{"formula": "Bi adsorbed on free-standing monolayer 1T-ZrS2", "xc": "hybrid DFT (HSE06)", "remark": "such sites, shapes and spins missed their lab check", "shortest Bi–S bond length, charge state -1 [Å]": 2.52, "height of the Bi atom above the outermost atomic plane (q = -1) [Å]": 1.40, "Bi Bader charge, charge state -1 [e]": 0.22}